DFT results

crystal, symmetry, functional, mean atomic volume [Å^3/atom]
As1 Ge1 Mo1, No. 153, PBEsol, 15.4